| Compound | Symmetry | System | Method | Remark | Result |
|---|---|---|---|---|---|
| MgPtSi | Pnma | - | LDA | - | density of states within about 0.4 eV of the Fermi level 0.307 states/eV per atom |
| Nb2TaIrO8 | Imm2 | - | PBEsol | - | density of states within about 0.4 eV of the Fermi level 0.344 states/eV per atom |
| Sn4Si3 | R3m | +1% (0001) biaxial strain | PBEsol | - | density of states within about 0.4 eV of the Fermi level 0.121 states/eV per atom; energy relative to the unstrained cell 1.916 meV/atom; mean in-plane stress, positive in tension 1.073 GPa |
| HfV8Mo2W | P3m1 | at 5 GPa | PBEsol | - | density of states within about 0.4 eV of the Fermi level 0.773 states/eV per atom |
| SnVPt2Se8 | P2/m | - | r2SCAN+rVV10 | - | density of states within about 0.4 eV of the Fermi level 0.290 states/eV per atom; spin polarisation near the Fermi level 43.10 %; largest spin moment on one atom 1.617 μB |
| CrPd2 | Fmmm | - | rSCAN | - | density of states within about 0.4 eV of the Fermi level 0.813 states/eV per atom; largest spin moment on one atom 3.281 μB |
| MoCoGe | Pnma | - | AM05 | - | density of states within about 0.4 eV of the Fermi level 0.902 states/eV per atom |
| Si8Ge3C3Sn2 | Pm | at 4.5 GPa | PBEsol+D3 | - | density of states within about 0.4 eV of the Fermi level 0.135 states/eV per atom |
| nine-layer rhombohedral BaRuO3 | - | +0.75% axial strain in the [1-100] direction | r2SCAN | - | density of states within about 0.4 eV of the Fermi level 0.592 states/eV per atom; energy relative to the unstrained cell 0.288 meV/atom; uniaxial stress, positive in tension 1.080 GPa |
| Ti3GeN2 | P63/mmc | -2.25% biaxial strain in the (11-20) plane, other dimensions held | MS0 | - | density of states within about 0.4 eV of the Fermi level 0.401 states/eV per atom |
| Rh3CoCu6Al2 | Cm | - | HSE03 | - | density of states within about 0.4 eV of the Fermi level 0.306 states/eV per atom; spin polarisation near the Fermi level -15.07 %; largest spin moment on one atom 2.396 μB |
| TaMo3S7Te | P3m1 | +6.75% shear strain between [11-20] and [1-100] | HSE06+D3(BJ) | - | density of states within about 0.4 eV of the Fermi level 0.172 states/eV per atom |
| Au8AgSn2 | C2/m | - | PBEsol | - | density of states within about 0.4 eV of the Fermi level 0.291 states/eV per atom |
| TaNb5W4Co2 | I4mm | - | PBEsol | - | density of states within about 0.4 eV of the Fermi level 0.912 states/eV per atom |
| ordered Cs0.5Rb0.5F2 | Cmmm | - | HSE06 | - | density of states within about 0.4 eV of the Fermi level 0.644 states/eV per atom |
| RuCoSi4 | R-3m | at 15 GPa | r2SCAN | - | density of states within about 0.4 eV of the Fermi level 0.337 states/eV per atom |
| Mo2ZnO4 | Fd-3m | uniaxial strain ∥ [110]: +1.5%, transverse dimensions constant | r2SCAN | - | density of states within about 0.4 eV of the Fermi level 0.508 states/eV per atom; energy relative to the unstrained cell 1.923 meV/atom; uniaxial stress, positive in tension 3.985 GPa |
| ZrCoGe | Pnma | +0.5% (001) biaxial strain | r2SCAN+SOC | - | density of states within about 0.4 eV of the Fermi level 0.669 states/eV per atom |
| Y6AsP4Bi | C2/m | -0.8% axial strain in the [001] direction | HSE06 | - | density of states within about 0.4 eV of the Fermi level 0.081 states/eV per atom |
| Al3B3N5Sb | Cm | at 2.5 GPa | rev-vdW-DF2 | doubtful | density of states within about 0.4 eV of the Fermi level 0.167 states/eV per atom |
| Pt3In2 | P6_3/mmc | uniaxial strain ∥ [1-100]: -3%, transverse dimensions constant | r2SCAN | doubtful | density of states within about 0.4 eV of the Fermi level 0.204 states/eV per atom |
| Cr2ZrTiN4 | C2/m | spins up-up-down | r2SCAN-L | - | density of states within about 0.4 eV of the Fermi level 0.487 states/eV per atom; spin polarisation near the Fermi level -9.71 %; largest spin moment on one atom 2.414 μB; energy relative to the parallel start 206.2 meV per Cr atom |
| Ca5Ga2P4 | Cmce | - | r2SCAN | - | density of states within about 0.4 eV of the Fermi level 0.158 states/eV per atom |
| CaMo2O5 | Pmmn | - | PBEsol | - | density of states within about 0.4 eV of the Fermi level 0.432 states/eV per atom |
| Nb2MoIrO8 | Imm2 | - | LDA | - | density of states within about 0.4 eV of the Fermi level 0.371 states/eV per atom; largest spin moment on one atom 0.004 μB |
| YFeCd5 | P4/mmm | -0.8% (110) biaxial strain | HSE12 | not the ground state | density of states within about 0.4 eV of the Fermi level 0.408 states/eV per atom; largest spin moment on one atom 3.172 μB |
| Ti4Ir2Si3Ge | Immm | - | TASK | - | density of states within about 0.4 eV of the Fermi level 0.432 states/eV per atom |
| Ag2P2S7 | C2/m | - | WC | - | density of states within about 0.4 eV of the Fermi level 0.605 states/eV per atom |
| VSn2PtSe8 | P3m1 | - | rVV10 | - | density of states within about 0.4 eV of the Fermi level 0.381 states/eV per atom; spin polarisation near the Fermi level 56.87 %; largest spin moment on one atom 1.530 μB |
| CuAuLi8 | I41/a | -1% biaxial strain in the (001) plane | LDA+SOC | - | density of states within about 0.4 eV of the Fermi level 0.352 states/eV per atom; energy relative to the unstrained cell 0.339 meV/atom; mean in-plane stress, positive in tension -0.457 GPa |
| Ti4CoCu8Al3 | P4/mmm | at 4 GPa | PBEsol | - | density of states within about 0.4 eV of the Fermi level 0.773 states/eV per atom; spin polarisation near the Fermi level -10.50 %; largest spin moment on one atom 1.239 μB |
| NbW3S4Se4 | Imm2 | - | r2SCAN+D3(BJ) | - | density of states within about 0.4 eV of the Fermi level 0.290 states/eV per atom |